Simulation summary

With r2SCAN+rVV10, we obtain for the reaction Hf* + 4 F* + Ga(NMe2)3(g) → Hf vacancy + HfF3(NMe2)(g) + GaF(NMe2)2(g) at a top Hf atom (originally bonded to 5 F and 1 O) on amorphous HfO2 film surface carrying 6.7 fluorine atoms per nm² (1.19 nm² supercell) (remark: this method missed its lab check on which materials etch; one patch of a glass that a learned potential made; the surface is metastable, as it has a lower form) an overall reaction energy per removed atom of 4.68 eV.

With GGA-PBEsol, we obtain for the band of the wag of CH2 bonded to C and Si (mixed with the rock of CH3 bonded to C; one mode per cell) at the reacting site after the step Si-H* + Si(nPr)Cl3 → Si-Si(nPr)Cl2* + HCl on H-terminated Si(100)-(2×1) (one H per dimer atom) (1.2 nm² surface cell) (remark: not checked against measurements; the product may have lower forms) a surface-normal component of the infrared intensity per cell of 0.4 km/mol.